First-principles data

Q: What does DFT (PBEsol) give for RbCaSbI6 [P312]?
A: The G$_{VRH}$ is 3.15 GPa, the VRH Young's modulus is 8.40 GPa, the elastic tensor component C$_{11}$ is 19.03 GPa, the elastic tensor component C$_{12}$ is 11.22 GPa and the elastic tensor component C$_{13}$ is 6.83 GPa.

Q: What does PET-OMat-S (machine-learned potential) give for CoNiV2Sb4 [P312] (remark: doubtful: it relaxed to a cell whose proportions differ from the given one's by over 8%)?
A: The G$_{VRH}$ is 52.51 GPa, the VRH Young's modulus is 137.3 GPa, the highest zone-center phonon frequency of the computed cell is 274.7 cm^-1, the relative energy vs. P-3m1 ordering is -2.101 meV atom⁻¹, the Hill-averaged Poisson ratio is 0.307 and the v$_L$ (polycrystal) is 4.870 km s⁻¹.

Task: estimate the EAM (force field) result for Co$_5$Ni [Cmmm, #65].
Answer: G$_{VRH}$ 64.55 GPa, VRH Young's modulus 172.7 GPa, Hill-averaged Poisson ratio 0.338, v$_L$ (polycrystal) 5.471 km s⁻¹, polycrystalline transverse sound velocity 2.708 km s⁻¹ and Debye temperature (elastic) 405.6 K

Q: What does MACE-MPA-0 (machine-learned potential) give for Fe$_3$Ge$_4$TiY$_2$ [C222, #21]?
A: The G$_{VRH}$ is 41.84 GPa, the VRH Young's modulus is 106.5 GPa, the Hill-averaged Poisson ratio is 0.272, the v$_L$ (polycrystal) is 4.447 km s⁻¹, the polycrystalline transverse sound velocity is 2.487 km s⁻¹ and the Debye temperature (elastic) is 321.9 K.

Task: estimate the EAM (force field) result for Fe$_4$Pd$_3$Pt [I4/mmm, #139].
Answer: G$_{VRH}$ 56.42 GPa, VRH Young's modulus 153.2 GPa, elastic tensor component C$_{11}$ 232.3 GPa, elastic tensor component C$_{12}$ 154.9 GPa, elastic tensor component C$_{13}$ 161.4 GPa and elastic tensor component C$_{33}$ 197.6 GPa

Q: What does DFT (PBEsol) give for K$_2$O$_6$PoZr [Fm-3m, #225]?
A: The G$_{VRH}$ is 94.97 GPa, the VRH Young's modulus is 233.3 GPa, the elastic tensor component C$_{11}$ is 327.4 GPa, the elastic tensor component C$_{12}$ is 50.79 GPa and the elastic tensor component C$_{44}$ is 73.55 GPa.

Q: What does PET-MAD-S 1.6 (machine-learned potential) give for Al$_2$As$_3$In$_4$Sb$_3$ [P3m1, #156]?
A: The G$_{VRH}$ is 25.17 GPa, the VRH Young's modulus is 65.02 GPa, the elastic tensor component C$_{11}$ is 85.38 GPa, the elastic tensor component C$_{12}$ is 36.93 GPa, the elastic tensor component C$_{13}$ is 28.97 GPa and the elastic tensor component C$_{33}$ is 108.8 GPa.

Task: estimate the SevenNet-l3i5 (machine-learned potential) result for Co$_4$LaSn$_2$Y$_2$ [C2/m, #12].
Answer: G$_{VRH}$ 28.37 GPa, VRH Young's modulus 76.49 GPa, Hill-averaged Poisson ratio 0.348, v$_L$ (polycrystal) 4.082 km s⁻¹, polycrystalline transverse sound velocity 1.971 km s⁻¹ and Debye temperature (elastic) 243.2 K

Q: What does DFT-LDA give for NS$_2$ [P-1, #2] (at a pressure of 4.5 GPa)?
A: The G$_{VRH}$ is 26.16 GPa, the VRH Young's modulus is 68.68 GPa and the Hill-averaged Poisson ratio is 0.313.

Task: estimate the MEAM (force field) result for Co$_5$Cr [P4/mmm, #123].
Answer: G$_{VRH}$ 71.42 GPa, VRH Young's modulus 191.0 GPa, elastic tensor component C$_{11}$ 319.4 GPa, elastic tensor component C$_{12}$ 111.7 GPa, elastic tensor component C$_{13}$ 159.1 GPa and elastic tensor component C$_{33}$ 258.5 GPa

Task: estimate the PET-OMat-S (machine-learned potential) result for CoNi$_4$Sr [P-6m2, #187].
Answer: G$_{VRH}$ 46.54 GPa, VRH Young's modulus 122.1 GPa, elastic tensor component C$_{11}$ 148.0 GPa, elastic tensor component C$_{12}$ 77.89 GPa, elastic tensor component C$_{13}$ 79.47 GPa and elastic tensor component C$_{33}$ 217.9 GPa

Task: estimate the MACE-MPA-0 (machine-learned potential) result for Br$_2$CuFeI$_2$ [C2, #5].
Answer: G$_{VRH}$ 4.77 GPa, VRH Young's modulus 11.06 GPa, Hill-averaged Poisson ratio 0.161, v$_L$ (polycrystal) 1.717 km s⁻¹, polycrystalline transverse sound velocity 1.091 km s⁻¹ and Debye temperature (elastic) 107.3 K

Task: estimate the MACE-MPA-0 (machine-learned potential) result for Ba$_2$CaNb$_3$O$_9$ [P-3m1, #164].
Answer: G$_{VRH}$ 66.13 GPa, VRH Young's modulus 175.0 GPa, elastic tensor component C$_{11}$ 253.2 GPa, elastic tensor component C$_{12}$ 111.1 GPa, elastic tensor component C$_{13}$ 130.1 GPa and elastic tensor component C$_{33}$ 231.9 GPa

Q: What does MACE-MPA-0 (machine-learned potential) give for TiNi5Cu10 [Cmmm]?
A: The G$_{VRH}$ is 55.13 GPa, the VRH Young's modulus is 146.8 GPa, the Hill-averaged Poisson ratio is 0.332, the v$_L$ (polycrystal) is 5.066 km s⁻¹, the polycrystalline transverse sound velocity is 2.543 km s⁻¹ and the Debye temperature (elastic) is 372.0 K.

Q: What does r2SCAN meta-GGA give for BiCd$_2$GaO$_6$ [R3, #146]?
A: The G$_{VRH}$ is 65.58 GPa, the VRH Young's modulus is 172.3 GPa, the elastic tensor component C$_{11}$ is 284.9 GPa, the elastic tensor component C$_{12}$ is 141.2 GPa and the elastic tensor component C$_{13}$ is 98.04 GPa.

Task: estimate the SevenNet-0+D3(BJ) (machine-learned potential) result for As$_4$BeGeSiZn [P1, #1].
Answer: G$_{VRH}$ 17.86 GPa, VRH Young's modulus 49.07 GPa, highest zone-center phonon frequency of the computed cell 463.6 cm^-1, relative energy vs. I-4 ordering 0.229 meV atom⁻¹, Hill-averaged Poisson ratio 0.374 and v$_L$ (polycrystal) 4.280 km s⁻¹